HSE06 on r2SCAN geometries run on a-InGaZnO (In:Ga:Zn = 1:2:1), In atom (neighbours O at 2.09, 2.09, 2.15, 2.18, 2.24 and 2.34 Å; nearest metal Ga at 2.96 Å; 5.2 Å from the defect) at an O vacancy (charge +1; the missing O was bonded to 1 In and 2 Ga; nearest metals Ga at 1.7 Å, In at 2.7 Å, Ga at 2.9 Å, Ga at 3.0 Å and Zn at 3.1 Å) (remark: a learned potential made the glass; this form is never the stable one in HSE06) finished: s-like net spin within the atom's PAW radius = 0.001 electrons, p contribution to the atom's net spin in its projector augmented-wave (PAW) sphere = 0.001 electrons, d spin density integrated over the atom's PAW sphere = 0.000 electrons
ωB97M-V//ωB97X-D3(BJ) run on gaseous BMe2(SMe), name: (methanethiolato)dimethylborane finished: energy change of the cation on relaxation from the neutral geometry = -0.38 eV
B3LYP-D4/C-PCM with no outer waters run on aqueous-phase [FeF(OH)(H2O)4], octahedral coordination, spin multiplicity 5 finished: O-H bond distance (most positive H) = 0.970 Å, E_ZPE = 282.4 kJ/mol, ligancy of Fe = 6
r2SCAN run on a-InGaZnO4 (low density, 5.53 g/cc), 16 non-hydroxyl O atoms (those within 4 Å of the defect) at an O vacancy holding two H (charge +2; as one H on metal and a hydroxyl; the missing O was bonded to 1 In and 2 Ga; nearest metals Ga at 1.7 Å, In at 2.2 Å, Ga at 2.5 Å, Zn at 3.0 Å and Ga at 3.5 Å) (remark: not checked against measurements; a learned potential made the glass; without the cell's charged background, about 0.2 eV higher per unit of positive charge) finished: mean O 1s binding energy shift in the initial-state approximation, relative to the same atoms without the defect = 0.13 eV
r2SCAN on r2SCAN+rVV10 geometries run on Ge(100)(2×1) with 0.5 ML OH and 0.5 ML H paired on each dimer, with OH confined to one side of the row, C atom (in C3H9Si; bonded to 3 H and Si; one of 3 alike) of the adsorbed product of the step O-H* + SiMe3(NMe2) → O-SiMe3* + HNMe2, θ = 0.78 nm⁻² (remark: the product may have lower forms) finished: atoms-in-molecules (AIM) charge on C in the ground state = -0.71 e, QTAIM charge of C in the presence of the core hole, including the hole's charge = -1.39 e, Bader electrons gained by the adsorbate upon core-hole creation (overestimates the charge transfer) = 0.10, highest minus lowest initial-state C 1s core-level shift (CLS) among like atoms = 0.12 eV
HSE06 ΔSCF on r2SCAN geometries run on zinc-blende InP, Ga on the P site, charge -2, atom: P with 4 In at 2.53 to 2.60 Å, 4.2 Å from the defect (remark: such values missed their lab check, which had only other elements; one k-point can split like atoms by about 0.3 eV) finished: EB(P 2p) − EB(P 2p, perfect crystal) = -0.59 eV
r2SCAN run on Ga-Zn-O in the amorphous phase (Ga:Zn at. ratio 5:1), O atom (bonded to 3 Ga; 2.82 Å from the defect) at an O vacancy (charge +2; the missing O was bonded to 3 Ga and 1 Zn; nearest metals Ga at 1.9 Å, Zn at 2.4 Å, Ga at 2.4 Å, Ga at 2.5 Å and Ga at 3.2 Å) (remark: not checked against measurements; a learned potential made the glass; without the cell's charged background, about 0.2 eV higher per unit of positive charge; with the core hole its sign may differ) finished: initial-state O 1s core-level binding energy shift relative to the O average in the defect-free film = 0.06 eV, initial-state chemical shift of the O 1s XPS binding energy from the same atom's defect-free value = 0.02 eV
r2SCAN on r2SCAN+rVV10 geometries run on gaseous tris(diethylamido)aluminium (Al(NEt2)3), C atom (bonded to 2 H, N and C; one of 6 alike), one molecule in free space finished: atoms-in-molecules (AIM) charge on C in the ground state = 0.46 e, QTAIM charge of C in the presence of the core hole, including the hole's charge = -0.72 e, highest minus lowest initial-state C 1s core-level shift (CLS) among like atoms = 0.10 eV